Computed values

C2H10N2O6P2Zn2 [P21/c], Cl on O's site, site 4e at 0.43 0.73 0.2, in equilibrium with the phases into which the crystal would decompose by r2SCAN+rVV10 with HSE06 band edges -> formation energy for EF in the middle of the band gap 2.61 eV
Au4Al [P2_13, no. 198], (110) slab, Au-terminated, with Au, Au, Au and AuAl beneath by r²SCAN -> surface energy σ 0.97 J/m²
ordered In0.5Al0.5Sb [P-4m2, no. 115], Mg dopant on an Al site by r2SCAN+rVV10 with HSE06 band edges -> (-/0) charge transition level above the VBM 0.03 eV, (-/0) charge transition level below the CBM 1.23 eV
dysprosium iodate (Dy(IO3)3) [P2_1/c, no. 14], Mg dopant on a Dy site by r2SCAN with HSE06 band edges (remark: further charges may be stable) -> free-to-bound emission linewidth at 300 K (electron capture in charge state 0) 0.73 eV
Pb2Bi2Te5 [P-3m1], (10-10) surface, ending in Te (out of BiTe2) over BiTe (out of BiTe2) and Pb2Te by r2SCAN+rVV10 -> surface energy σ 0.49 J/m²
Sr3SnS4 [I4/mmm, no. 139], (001) slab, Sr2S2-terminated, with SrSnS2 beneath, from the bulk band edges by HSE -> IP 3.17 eV
Ba2Cd(BO3)2 [C2/m, no. 12], (11-2) slab, O-terminated, with O and Ba beneath, from the bulk band edges by HSE -> IP 5.84 eV
Ca2V2O7 [C2/m], Si on V's site by r2SCAN with HSE06 band edges (remark: further charges may be stable) -> number of unpaired electrons per defect of charge 0 1, number of unpaired electrons per defect of charge -1 0.00